Calculated properties

Formula & Space group & System & Method & Remark & Result \\
\hline
C & P6$_3$/mmc & graphitic lattice, [-12-10] shear loading on (10-10), otherwise stress-free & rev-vdW-DF2 & past the first instability in r2SCAN+rVV10 & shear stress (true) at 1.4% applied shear strain 6.06 GPa; shear stress (true) at 3.5% applied shear strain 15.1 GPa; shear stress (true) at 7% applied shear strain 30.1 GPa; shear stress (true) at 10.5% applied shear strain 44.7 GPa; shear stress (true) at 14% applied shear strain 58.8 GPa; shear stress (true) at 17.5% applied shear strain 71.9 GPa \\
wurtzite AlN & P63mc & Ga on Al's site next to Li on Al's site, charge 0, spin 1, about Cs symmetry, nucleus: N with 2 Al at 1.89 Å, 1 Ga at 1.93 Å and 1 Li at 2.27 Å, 3.46 Å from the atom with the most spin & PBEsol on HSE06 geometries & - & isotropic ¹⁴N hfcc 7.06 MHz; dipolar hyperfine coupling T of ¹⁴N (A∥ = A$_{iso}$ + 2T) 12.2 MHz; ¹⁴N NQCC 3.28 MHz; N↑ − N↓ in the atom's Voronoi cell 0.542 electrons \\